{"compound": "TaSi2", "space_group": "P6222", "system": "Be migration by the vacancy mechanism, on Si's site, paired with a vacancy of Si", "method": "optB86b-vdW on r²SCAN geometries", "remark": "the same calculation in r2SCAN missed its lab check", "diffusion activation energy at constant vacancy concentration [eV]": 0.94}